Calculated properties

r2SCAN run on Hf2Ni4ZnGa (P-3m1), (10-10) surface, 10.5 Å film finished: surface energy γ = 2.55 J/m^2
HSE06 run on Y3PSb2 (I4/mmm), (110) face, slab thickness = 11.9 Å (remark: doubtful: it includes the strain energy of another functional's geometry) finished: surface energy γ = 0.55 J/m^2
PBEsol run on VB3 (C2/m), (001) surface, 16.5 Å film finished: surface energy γ = 3.91 J/m^2
HSE06 run on TaMnCo2 (Fm-3m), (110) surface, 6.2 Å film (remark: doubtful: it includes the strain energy of another functional's geometry) finished: surface energy γ = 2.72 J/m^2
PBEsol run on lanthanum iron silicide LaFeSi3 (I4mm), (100) face, slab thickness = 6.2 Å finished: surface energy γ = 1.54 J/m^2
HISS run on Cd2ZnSSe2 (Cmc21), (110) face, slab thickness = 6.2 Å (remark: doubtful: it includes the strain energy of another functional's geometry) finished: surface energy γ = 0.64 J/m^2
PBEsol run on La2Cr2CSi2 (I4/mmm), (100) face, slab thickness = 9.9 Å finished: surface energy γ = 1.52 J/m^2
r2SCAN run on RbK2H2F (I4/mmm), (001) face, slab thickness = 8.4 Å finished: surface energy γ = 0.17 J/m^2
PBEsol run on intermetallic Ti3Ga (Pmmn), (100) face, slab thickness = 9.2 Å finished: surface energy γ = 2.06 J/m^2
r2SCAN run on K2Li3Br5 (C2/m), (010) surface, 8.4 Å film finished: surface energy γ = 0.23 J/m^2
HSE06 run on intermetallic VPd3 (P63/mmc), (0001) face, slab thickness = 6.6 Å (remark: doubtful: it includes the strain energy of another functional's geometry) finished: surface energy γ = 1.24 J/m^2
r2SCAN run on francium rubidium antimonide Fr2RbSb (P63/mmc), (0001) face, slab thickness = 12.0 Å finished: surface energy γ = 0.12 J/m^2
PET-MAD-S 1.6 (machine-learned potential) run on SrMg2PtGe (I4mm), (100) surface, 4.4 Å film finished: surface energy γ = 0.92 J/m^2
r2SCAN+D3(BJ) run on ordered Mg0.2Cd0.8Se (I-4), (100) face, slab thickness = 19.1 Å (remark: doubtful: it includes the strain energy of another functional's geometry) finished: surface energy γ = 0.80 J/m^2
SevenNet-0 (machine-learned potential) run on Rb2RuCl5Br (I4mm), (100) face, slab thickness = 7.0 Å finished: surface energy γ = 0.07 J/m^2
SCAN run on lithium iodate (P63), (10-10) face, slab thickness = 4.7 Å (remark: doubtful: it includes the strain energy of another functional's geometry) finished: surface energy γ = 0.30 J/m^2